crystal  symmetry  method  result
triclinic BiAuS₂  P1  r2SCAN+rVV10  average net Bader charge per Bi atom 1.27 e; average net Bader charge per Au atom 0.14 e; average net Bader charge per S atom -0.71 e
triclinic K₂FeNp₃O₁₂  P1̄  r2SCAN+U  average net Bader charge per K atom 0.92 e; average net Bader charge per Fe atom 2.00 e; average net Bader charge per Np atom 2.90 e; average net Bader charge per O atom -1.04 e